Q: What does r2SCAN with HSE06 band edges give for H replacing N in InAl7N8 (No. 8) (an ordered alloy, on the 4b site with 3 Al + 1 In neighbours at a mean 1.92 Å) (remark: such peaks were too low in GaN)?
A: The emission peak if radiative (hole capture at charge 0) is 1.56 eV.